- tetragonal iridium oxide (101) grown on orthorhombic AlInN2(110) [wurtzite (10-10)]: r2SCAN+rVV10 shortest interatomic distance across the interface 1.82 angstrom, interfacial dipole 0.39 eV
- Pca21 ZrO2(100) on Im-3m Mo(100): r2SCAN+rVV10 (remark: this method missed its lab check) film's through-thickness static dielectric constant κ 21.0